Formula, Space group, System, Theory, Remark, Result
Sc2ZnSnO6, P-6m2, -, DFT-PBEsol, -, effective mass of electrons 0.45 m₀
Ni5CuBi2, Amm2, -, DFT-PBE, -, volumetric mass density 10.98 g/cm³; nearest-neighbor distance averaged over all atoms 2.563 angstrom; a-axis lattice constant 4.249 angstrom; b-axis lattice constant 5.531 angstrom; mean bond length between the Bi site and its 12 nearest neighbours 2.806 angstrom
WMo3S8, Imm2, -0.75% uniaxial strain along [100], GFN1-xTB (tight binding), -, effective mass of electrons 0.87 m₀
AuAg3, Pmmn, +2.4% uniaxial strain along [010], DFT-PBEsol, -, a-axis lattice constant 2.832 angstrom; b-axis lattice constant 9.658 angstrom; unit-cell parameter c 4.937 angstrom; volumetric mass density 12.80 g/cm³; nearest-neighbor distance averaged over all atoms 2.832 angstrom; smallest first-neighbour distance of silver 2.832 angstrom
CsW2N6, Fd-3m, -, DFT-PBE, -, a-axis lattice constant 10.75 angstrom; volumetric mass density 6.258 g/cm³; nearest-neighbor distance averaged over all atoms 2.148 angstrom; smallest first-neighbour distance of tungsten 1.985 angstrom; maximum distance from W to its first-shell neighbors 1.985 angstrom
HfVAsP, Imm2, -, vdW-DF-cx, -, "near-Fermi-level density of states (DOS, window half-width ≈ 0.2 eV) 0.778 states/eV per atom; average Fermi velocity 1.965 10⁵ m/s; spin polarization near the Fermi level -14.01 %; maximum site-projected spin moment 0.367 μ_B"
zinc-blende Si0.5Ge0.5, -, -, Tersoff (force field), -, mean atomic volume 21.3 Å³/atom
Cu2ScAlO4, P-3m1, -, PBEsol+U, doubtful, directionally averaged hole effective mass (harmonic mean) 2.734 m₀
ordered InGa0.5Al0.5O3, R3, +3% biaxial strain in the (10-10) plane, DFT-PBEsol, -, "total energy per atom referenced to zero strain 17.61 meV atom⁻¹; average in-plane normal stress (+ tensile, − compressive) 8.384 GPa"
Pd8Pb3Si, P-6m2, at 4 GPa, DFT-r2SCAN, -, "near-Fermi-level density of states (DOS, window half-width ≈ 0.4 eV) 0.426 states/eV per atom"
WSb, P6_3/mmc, on the lattice of CrSb, DFT-PBEsol, -, nearest-neighbor distance averaged over all atoms 2.704 angstrom; mean bond length between the W site and its 8 nearest neighbours 2.751 angstrom
SnHfS4, -, sheet, DFT-PBE, -, electron affinity 6.19 eV